First-principles data

According to HSE, monoclinic Pb<sub>2</sub>Nb<sub>2</sub>O<sub>7</sub> in No. 12 has a volume of 18.1 Å³ per atom.

According to LAK, monoclinic HfZr<sub>2</sub>NiSi<sub>4</sub> in No. 6 has a density of states within about 0.2 eV of the Fermi level of 0.499 states/eV per atom.